Task: estimate the DFT-PBEsol result for w-AlN (under biaxial strain of +4.5% in the (0001) plane).
Answer: electron effective mass m* 0.27 m_0

Task: estimate the PET-MAD-S 1.6 (machine-learned potential) result for CaBe2Sb2 in P-3m1.
Answer: lowest zone-center optical phonon frequency (negative if imaginary) 41.89 cm⁻¹

Task: estimate the DFT-PBEsol result for rock-salt ScS in Fm-3m.
Answer: elastic stiffness constant C44 34.78 GPa, orientationally averaged unscreened plasma frequency 6.810 eV, directionally averaged resistivity–mean free path product 8.401 10⁻¹⁶ Ω m², Hill-averaged Poisson ratio 0.275, polycrystalline longitudinal elastic wave velocity vl 7.096 km s⁻¹ and aggregate shear-wave velocity VS 3.951 km s⁻¹

Q: What does DFT-PBEsol give for NbCu2Ir in P4/mmm?
A: The lowest zone-center optical phonon frequency (negative if imaginary) is 126.2 cm⁻¹, the phonon-limited in-plane resistivity ρab at room temperature is 26.23 uOhm cm, the c-axis ρe-ph at room temperature is 60.11 uOhm cm, the total EPC strength λ is 0.815 and the mean free path of electrons at room temperature is 2.469 nm.

Q: What does GW (G₀W₀@PBEsol) give for GaAlN2 in R3m (at 3 GPa)?
A: The calculated direct band gap is 4.238 eV.

Task: estimate the MACE-MPA-0 (machine-learned potential) result for WMoCSi in P3m1 (remark: without LO-TO splitting).
Answer: highest optical phonon frequency at Γ 506 cm⁻¹

Experiment gives CdS (P63mc) a = 4.137 Å (hexagonal) and a density of 4.9 g/cm³ (greenockite, 298 K).
Task: estimate the DFT-PBEsol result for greenockite (CdS).
Answer: unit-cell parameter a 4.130 Å, length of lattice vector c 6.721 Å, theoretical density 4.832 g/cm^3, average nearest-neighbour interatomic distance 2.525 Å, shortest bond length from S to its first coordination sphere 2.525 Å and maximum first-shell bond length around sulfur 2.530 Å

Experiment gives SiC (3C, F-43m) a hole mobility of 0.005 m²/(V s) (300 K, undoped). Experiment gives unstrained SiC (3C, F-43m) an electron mobility of 1000 cm²/(V s) (low field).
Q: What does PBEsol on HSE06 bands+SOC give for 3C-SiC (under biaxial strain of +4.5% in the (110) plane)?
A: The directionally averaged electron mobility at room temperature is 1416 cm²/(V s), the mean μe in the strained plane at room temperature is 1455 cm²/(V s), the mobility of electrons along the normal to the strained plane at room temperature is 1339 cm²/(V s), the 300 K hole mobility μp, avg. over crystal directions is 355.1 cm²/(V s), the ⟨μh⟩ in the strained plane (300 K) is 147.5 cm²/(V s) and the hole mobility perpendicular to the strained plane at room temperature is 770.2 cm²/(V s).